First-principles data

Zr<sub>5</sub>BeBi<sub>3</sub> intermetallic (space group P6<sub>3</sub>/mcm) / a learned potential, at 300 K with vibrations, on a structure that the potential relaxed and DFT didn't / volume at 300 K from a machine-learned potential including vibrational effects: 21.15 Å³/atom
HoTlIn<sub>6</sub> intermetallic (space group P4/mmm) / a learned potential, at 300 K with vibrations, on a structure that the potential relaxed and DFT didn't / volume at 300 K from a machine-learned potential including vibrational effects: 25.46 Å³/atom
Br<sub>2</sub>Mo<sub>3</sub>Te<sub>2</sub> (space group R3) / a learned potential, at 300 K with vibrations, on a structure that the potential relaxed and DFT didn't / volume at 300 K from a machine-learned potential including vibrational effects: 24.76 Å³/atom
BBiMgPd<sub>6</sub> (space group P4<sub>2</sub>/mmc) / a learned potential, at 300 K with vibrations, on a structure that the potential relaxed and DFT didn't / volume at 300 K from a machine-learned potential including vibrational effects: 15.21 Å³/atom
LiFe3PdP12 (space group R-3) / a learned potential, at 300 K with vibrations, on a structure that the potential relaxed and DFT didn't / volume at 300 K from a machine-learned potential including vibrational effects: 14.18 Å³/atom
NiGa<sub>5</sub> intermetallic (space group I4/mcm) / a learned potential, at 300 K with vibrations, on a structure that the potential relaxed and DFT didn't / volume at 300 K from a machine-learned potential including vibrational effects: 16.15 Å³/atom
Zr<sub>5</sub>CuPb<sub>3</sub> intermetallic (space group P6<sub>3</sub>/mcm) / a learned potential, at 300 K with vibrations, on a structure that the potential relaxed and DFT didn't / volume at 300 K from a machine-learned potential including vibrational effects: 21.46 Å³/atom
yttrium cobalt boride YCoB<sub>4</sub> (space group Pbam) / a learned potential, at 300 K with vibrations, on a structure that the potential relaxed and DFT didn't / volume at 300 K from a machine-learned potential including vibrational effects: 9.51 Å³/atom
lutetium yttrium palladium arsenide Lu<sub>2</sub>YPd<sub>3</sub>As<sub>3</sub> (space group Amm2) / a learned potential, at 300 K with vibrations, on a structure that the potential relaxed and DFT didn't / volume at 300 K from a machine-learned potential including vibrational effects: 18.55 Å³/atom
calcium lanthanum antimonide Ca<sub>2</sub>La<sub>2</sub>Sb<sub>3</sub> (space group I2<sub>1</sub>3) / a learned potential, at 300 K with vibrations, on a structure that the potential relaxed and DFT didn't / volume at 300 K from a machine-learned potential including vibrational effects: 31.63 Å³/atom
AsBO<sub>3</sub>Sr<sub>3</sub> (space group P6<sub>3</sub>/mmc) / a learned potential, at 300 K with vibrations, on a structure that the potential relaxed and DFT didn't / volume at 300 K from a machine-learned potential including vibrational effects: 19.53 Å³/atom
magnesium tin antimonide MgSn<sub>2</sub>Sb<sub>2</sub> (space group R-3m) / a learned potential, at 300 K with vibrations, on a structure that the potential relaxed and DFT didn't / volume at 300 K from a machine-learned potential including vibrational effects: 27.98 Å³/atom
potassium lithium copper fluoride K<sub>2</sub>LiCuF<sub>6</sub> (space group Fm-3m) / a learned potential, at 300 K with vibrations, on a structure that the potential relaxed and DFT didn't / volume at 300 K from a machine-learned potential including vibrational effects: 12.51 Å³/atom
Y<sub>3</sub>Ru intermetallic (space group Pnma) / a learned potential, at 300 K with vibrations, on a structure that the potential relaxed and DFT didn't / volume at 300 K from a machine-learned potential including vibrational effects: 26.57 Å³/atom
La<sub>4</sub>Sn<sub>3</sub> intermetallic (space group I-43d) / a learned potential, at 300 K with vibrations, on a structure that the potential relaxed and DFT didn't / volume at 300 K from a machine-learned potential including vibrational effects: 33.08 Å³/atom
CoMnO3 (space group R-3) / a learned potential, at 300 K with vibrations, on a structure that the potential relaxed and DFT didn't / volume at 300 K from a machine-learned potential including vibrational effects: 9.68 Å³/atom